Calculated properties

## hexagonal La2O3 in P-3m1, Cr on La's site, charge 0, spin 3/2, about Cs symmetry, nucleus: O with 1 Cr at 1.93 Å and 3 La at 2.46 to 2.56 Å, 1.93 Å from the atom with the most spin, mean of 2 alike
HSE06 results
isotropic ¹⁷O hyperfine coupling a: -1.34 MHz
axial ¹⁷O hyperfine coupling b (A∥ = a + 2b): 3.36 MHz
quadrupole coupling eQVzz/h of ¹⁷O: -2.53 MHz
field-gradient asymmetry η: 0.31
net spin on the atom (in its Voronoi cell): 0.048 electrons
net p spin on the atom (in its PAW sphere): 0.020 electrons

## an extra Cl atom in amorphous Ru37Ta37N26, mean over cells, no tunneling
RPBE + harmonic transition-state theory on rescaled r2SCAN geometries and vibrations results
remark: not checked against measurements; a most stable site has a host atom moved to another place, and a lower one may have been missed; an unconverged hop may be higher; a site's energy may be too low, if the glass itself settled; leaves out a cell with no converged saddle; for H in metallic glasses such barriers are mostly above the measured ones; a learned potential made the glass; may be off by several orders of magnitude
log10 of the diffusivity in m²/s (25 °C): -61.5
log10 of the diffusivity in m²/s (100 °C): -50.6
log10 of the diffusivity in m²/s (400 °C): -31.2

## CaF$_2$(111) surface, ligand transfer F* + SiCl2(CH3)2 → Cl* + SiFCl(CH3)2, which hands Cl to a top Ca atom (originally bonded to 7 F), 1.52 nm² cell
r2SCAN+rVV10 results
remark: this method missed its lab check on barriers; a lower path may exist
activation barrier (from the adsorbed state): 0.46 eV
transition-state energy (relative to the separated reactants): -0.02 eV
reverse barrier (from the adsorbed products): 1.20 eV
overall barrier (largest rise from any state to a later one, desorption included): 0.56 eV

## gaseous MoO(OSi(OSiH3)3)Br2F
ωB97X-D3(BJ) results
dipole moment: 2.55 D

## 4H-SiC, interstitial iridium atom, 4H polytype, charge 0, spin 1/2, about C1 symmetry, nucleus: Si with 4 C at 1.80 to 1.89 Å, 5.38 Å from the atom with the most spin
HSE06 results
remark: the isotropic part lacks core polarization
isotropic ²⁹Si hyperfine coupling a: -13.9 MHz
axial ²⁹Si hyperfine coupling b (A∥ = a + 2b): -1.37 MHz

## bare ruthenium (0001) substrate, band of the skeletal bend at C bonded to O and W (mixed with the skeletal bend at W bonded to four C and four Ru; the lower in wavenumber of 2 such; 2 modes per cell) at the reacting site after the step W(CO)5* → W(CO)4* + CO* (earlier: W(CO)6 dissociates at its bond to CO), 1.0 nm² cell
PBEsol results
remark: not checked against measurements; the product may have lower forms
infrared intensity (per cell, field normal to the surface): 0.0 km/mol

## inward diffusion of H at the Rh(100) surface, the most weakly bound atom of an adsorbed layer of 15.5 H atoms/nm² (9 per cell), with the others left on the surface, from its most stable site on the surface to that up to 2.15 Å deep, no tunneling
r2SCAN+rVV10 + harmonic transition-state theory on rescaled rev-vdW-DF2 geometries and vibrations results
remark: not checked against measurements
log10 of the rate constant in s⁻¹ (200 °C): 3.3
log10 of the rate constant in s⁻¹ (300 °C): 5.0
log10 of the rate constant in s⁻¹ (400 °C): 6.2

## homogeneous gas-phase protolytic reaction between Sn(CH$_3$)$_2$I$_2$ and HI producing Sn(CH$_3$)I$_3$ and CH$_4$
ωB97M-V//ωB97X-D3(BJ) results
remark: this method missed its lab check on activation energies
activation enthalpy at 298 K (from separated reactants, singlet path): 117.6 kJ/mol

## F⁻-induced Si–O bond scission in the SiO$_2$ model cluster SiF$_3$-OSiH$_3$ in water, 1 further explicit water, etchant at 1 mol/L, associative path
ωB97M-V/SMD//B3LYP-D4 results
remark: this method missed its lab check; with so few waters the separated reactants lie too high, so the etchant seems too reactive
electronic energy of the reactant complex relative to the separated reactants: -10.4 kJ/mol
electronic energy of the first intermediate relative to the separated reactants (adduct): -101.8 kJ/mol
electronic energy of the second transition state relative to the separated reactants (Si-F forms and H transfer): -36.6 kJ/mol
electronic energy of the second intermediate relative to the separated reactants (adduct): -119.3 kJ/mol
electronic energy of the third transition state relative to the separated reactants (H transfer): -50.6 kJ/mol
electronic energy of the third intermediate relative to the separated reactants (adduct): -93.1 kJ/mol

## atomic C on the Sc-terminated ScSi(010) surface, axes c < a < b, 1.7 C atoms/nm², most stable site
rev-vdW-DF2 results
remark: this method missed its lab check on pure metals
adsorption energy (C taken from gaseous CH4 minus 2 H2, negative if exothermic): 2.44 eV

## reaction NiCp(NO)* → Ni(Cp)* + NO* on Ni/Si-terminated NiSi(111) precovered with 5.2 CH3 per nm², 1.16 nm² cell
optB88-vdW//rev-vdW-DF2 results
remark: the same calculation in rev-vdW-DF2 missed its lab check on clean surfaces' barriers; the layer rearranges into a higher form than its reference, and a lower one may exist; an adsorbed state may be short-lived
activation barrier from the adsorbed reactant: 0.34 eV

## Ge in Fd$\bar{3}$m, Au dopant on the Ge lattice site at the Shockley partial with 90° between its line and Burgers vector, Burgers vector 1/6⟨112⟩, line along ⟨110⟩, glide plane (111), core structure: glide set, with the double-period reconstruction, one defect per 16.1 Å of line
r2SCAN results
distance from Au to its nearest atom (in the bulk, charge -1): 2.45 Å
Löwdin charge of Au (in the bulk, charge -1): 0.72 e

## amorphous In-Ga-Zn oxide (In:Ga:Zn = 1:1:2), O atom (bonded to 1 In, 1 Ga and 1 Zn; 3.48 Å from the defect) at interstitial H (charge +1; as a hydroxyl; nearest metals In at 2.7 Å, In at 2.8 Å, Zn at 2.9 Å, Zn at 2.9 Å and Ga at 3.1 Å)
r2SCAN results
remark: not checked against measurements; a learned potential made the glass; without the cell's charged background, about 0.2 eV higher per unit of positive charge; with the core hole its sign may differ
initial-state O 1s binding-energy shift (relative to its element's mean in the defect-free film): -0.07 eV
initial-state O 1s binding-energy shift (relative to the same atom without the defect): -0.27 eV

## LiF in Fm$\bar{3}$m, in shear on (001) along [110], other stresses relaxed
r2SCAN results
strain normal to the plane (at 21% shear strain): 4.7 %
strain normal to the plane (at 23.3% shear strain): 6.4 %
strain normal to the plane (at 24.5% shear strain): 7.2 %
strain normal to the plane (at 26.2% shear strain): 8.6 %
strain normal to the plane (at 28% shear strain): 10.3 %

## the reaction Ni(iPr-amd)2(g) + Al(C2H5)3(g) → NiAl(s) + HiPr-amd(g) + CH3CHCH2(g) + CH3CCH(g) + CH3CN(g) + 3 C2H4(g) + 3 H2(g) + 1/2 N2(g), HiPr-amd: N,N'-diisopropylacetamidine, iPr-amd: N,N'-diisopropylacetamidinate
RPBE//rev-vdW-DF2 results
remark: this method missed its lab check, putting depositions too far uphill
electronic reaction energy: 3.06 eV
reaction free energy with each gas at 1 bar (200 °C): -4.04 eV
reaction free energy with each gas at 1 bar (300 °C): -5.30 eV
reaction free energy with each gas at 1 bar (400 °C): -6.55 eV

## zinc-blende ZnS, rhodium-on-zinc substitution
r2SCAN results
remark: the spin is unsure
local moment on the Rh atom (charge 0, in its PAW sphere): 1.90 μB
local moment on the Rh atom (charge -1, in its PAW sphere): 1.42 μB

## diamond cubic Si in Fd-3m, Pt on Si's site next to Zn on Si's site, charge -1, spin 1/2, about Cs symmetry, nucleus: Zn with 3 Si at 2.35 to 2.37 Å and 1 Pt at 2.54 Å, part of the defect, 2.54 Å from the atom with the most spin
PBEsol on HSE06 geometries results
remark: sensitive to the k-mesh
quadrupole coupling eQVzz/h of ⁶⁷Zn: 32.6 MHz
net spin on the atom (in its Voronoi cell): 0.013 electrons

## short-circuited W(110)/Hf$_{0.5}$Zr$_{0.5}$O$_2$(001)/W(110) capacitor with a polar Pca2_1 film, 8 cation planes thick, ordered alloy, bcc W strained to fit the film, abrupt single-domain model, polarization counted from cubic fluorite, polarized from bottom to top, with one added O atom between cation planes 5 and 6 from the bottom, one per 79 Å², neutral cell
RPBE on r2SCAN+rVV10 geometries results
remark: not checked against measurements; includes a change in the film far from the defect
formation energy of the added O (relative to O2 at 0 K, uncorrected): -0.47 eV

## α-Al2O3 in R-3c, Hf on Al's site next to Mg on Al's site, charge -1, spin 1/2, about C3 symmetry, nucleus: O with 2 Al at 1.82 Å, 1 Mg at 2.13 Å and 1 Hf at 2.14 Å, 2.14 Å from the atom with the most spin, mean of 3 alike
HSE06 results
principal ¹⁷O hyperfine value (smallest in size): -6.11 MHz
principal ¹⁷O hyperfine value (middle in size): -6.49 MHz
principal ¹⁷O hyperfine value (largest in size): -14.2 MHz
core-polarization part of the isotropic ¹⁷O hyperfine coupling: 1.28 MHz

## shorted capacitor of polar (Pca21) Hf0.5Zr0.5O2 (001) on Ti-ended TiN(111) and under RuAl(110), 8 cation planes thick, ordered alloy, rock-salt TiN and CsCl-type RuAl strained to fit the film, abrupt single-domain model, polarization counted from cubic fluorite, polarized away from the top interface
TASK on r2SCAN+rVV10 geometries results
remark: not checked against measurements; the film became distorted at an interface
out-of-plane electric field in the film (negative if it opposes the polarization): -7.5 MV/cm

## the gas-phase dissociative ionization e⁻ + Ta(NEt)F3 → TaF3⁺ + NEt + 2 e⁻
CCSD(T)//ωB97X-D3(BJ) results
remark: not checked against measurements
thermochemical threshold energy at 0 K: 14.13 eV

## MgF$_2$(110) surface, ligand transfer F* + AlCl(CH3)2 → CH3* + AlFCl(CH3), which hands CH3 to a top Mg atom (originally bonded to 5 F), 1.58 nm² cell
transition-state theory on ωB97M-V//r2SCAN+rVV10 results
remark: r2SCAN+rVV10 missed its lab check on barriers; a higher saddle may lie on the way; a lower path may exist; the barrier may be largely the molecule's release from another site; the products lie above the transition state; the saddle may be that of another motion
log10 of the rate constant of crossing the barrier in s⁻¹ (from the adsorbed state, 150 °C): -5.8
log10 of the rate constant of crossing the barrier in s⁻¹ (from the adsorbed state, 250 °C): -2.3
log10 of the rate constant of crossing the barrier in s⁻¹ (from the adsorbed state, 350 °C): 0.0

## wurtzite GaN, indium-on-gallium substitution paired with a nitrogen monovacancy, in its lowest form at each charge
r2SCAN results
remark: not checked against measurements
lowest principal value of the elastic dipole (positive if it expands the crystal) (charge 0): 1.3 eV
middle principal value of the elastic dipole (positive if it expands the crystal) (charge 0): 1.8 eV
highest principal value of the elastic dipole (positive if it expands the crystal) (charge 0): 13.0 eV

## H-covered GaP(001)-2×2, reaction Zn(C2H5)2(g) + H* → ZnC2H5* + C2H6(g) (exchange with a surface group; the molecule's C atom bonds to the surface group's H atom, and the rest of the molecule stays on the surface) at a surface P atom, one H on each dimer, 1.18 nm² cell
transition-state theory on HSE06-D3(BJ)//r2SCAN+rVV10 results
remark: not checked against measurements
log10 of the rate of crossing the barrier in s⁻¹ (from the gas at 1 Torr, per free site, 400 °C): 1.1
log10 of the rate of crossing the barrier in s⁻¹ (from the gas at 1 Torr, per free site, 550 °C): 1.3
log10 of the rate of crossing the barrier in s⁻¹ (from the gas at 1 Torr, per free site, 700 °C): 1.5
log10 of the rate constant of crossing the barrier in s⁻¹ (from the adsorbed state, 400 °C): 6.8
log10 of the rate constant of crossing the barrier in s⁻¹ (from the adsorbed state, 550 °C): 7.9
log10 of the rate constant of crossing the barrier in s⁻¹ (from the adsorbed state, 700 °C): 8.7